Calculated properties

the YPtSn(10-10) surface (P-62m, No. 189) (12.9 Å film) was studied in HSE, where its E_vac − EF equals 3.22 eV.